EuTiN2 in Pmmn by DFT-r2SCAN -> partial DOS of Eu 5d states at E$_F$ per eV and Eu atom 0.037, partial DOS of Eu 4f states at E$_F$ per eV and Eu atom 0.81, partial DOS of Ti 3d states at E$_F$ per eV and Ti atom 0.12, partial DOS of N 2p states at E$_F$ per eV and N atom 0.022
tetragonal In$_{12}$ZnCa$_3$ in P4/mmm, no. 123 by DFT-r2SCAN -> partial DOS of Ca 3d states at E$_F$ per eV and Ca atom 0.39, partial DOS of Zn 3d states at E$_F$ per eV and Zn atom 0.008, partial DOS of In 5s states at E$_F$ per eV and In atom 0.086, partial DOS of In 5p states at E$_F$ per eV and In atom 0.30
orthorhombic Bi$_5$Sr in Cmmm, no. 65 by r2SCAN+rVV10 -> partial DOS of Sr 4d states at E$_F$ per eV and Sr atom 0.23, partial DOS of Bi 6s states at E$_F$ per eV and Bi atom 0.030, partial DOS of Bi 6p states at E$_F$ per eV and Bi atom 0.48
Y7GaS5 in Cmcm by DFT-r2SCAN -> partial DOS of Y 4d states at E$_F$ per eV and Y atom 0.80, partial DOS of Ga 4s states at E$_F$ per eV and Ga atom 0.016, partial DOS of Ga 4p states at E$_F$ per eV and Ga atom 0.24, partial DOS of S 3p states at E$_F$ per eV and S atom 0.065
orthorhombic AlNbTa$_6$ in Cmmm, no. 65 by DFT-r2SCAN -> partial DOS of Ta 5d states at E$_F$ per eV and Ta atom 0.99, partial DOS of Nb 4d states at E$_F$ per eV and Nb atom 0.86, partial DOS of Al 3p states at E$_F$ per eV and Al atom 0.27
Y7Al2Te2 in Imm2 by DFT-r2SCAN -> partial DOS of Y 4d states at E$_F$ per eV and Y atom 0.58, partial DOS of Al 3p states at E$_F$ per eV and Al atom 0.22, partial DOS of Te 5s states at E$_F$ per eV and Te atom 0.005, partial DOS of Te 5p states at E$_F$ per eV and Te atom 0.044
monoclinic Cu$_3$NiY$_4$ in Pm, no. 6 by DFT-r2SCAN -> partial DOS of Y 4d states at E$_F$ per eV and Y atom 0.81, partial DOS of Ni 3d states at E$_F$ per eV and Ni atom 0.28, partial DOS of Cu 3d states at E$_F$ per eV and Cu atom 0.059
Mg5ScS6 in C2/m by DFT-r2SCAN -> partial DOS of Sc 3d states at E$_F$ per eV and Sc atom 0.91, partial DOS of S 3p states at E$_F$ per eV and S atom 0.011